According to HISS, ScAgSnS3(010) (space group Cmcm) (20.5 Å film) has an ionization potential of 5.7 eV.
According to PBEsol, Sr3CoC3N3(0001) (space group P63/m) (8.0 Å film) has an ionization potential of 2.2 eV.
In experiments on GaAs (F-43m), the ionisation energy is 5.4 eV ((001) face, c(2x8) reconstruction, corrected value, ultraviolet photoemission). At the WC level, SC16 GaAs(001) (space group Pa-3) (10.4 Å film) shows an ionization potential of 4.8 eV.
According to vdW-DF-cx, Rb4Au2O(010) (space group C2/m) (8.7 Å film) has an ionization potential of 2.5 eV.